r²SCAN+rVV10 gives Ba₂Ni₃C₆ in P-3m1, trigonal (remark: the magnetic order is undecided) a largest atomic magnetic moment of 0.48 μB, a magnetization of 0.05 T, an abs(P(EF)) of 14 % and a magnetic energy difference ΔE = E_other − EFM (lowest-energy other order) of 0.0 meV per magnetic atom.